We ran PBEsol on the (10-10) surface plane of VAlC<sub>2</sub> in P6<sub>3</sub>mc (14.3 Å film) (remark: doubtful) and found that its electron work function is 5.16 eV.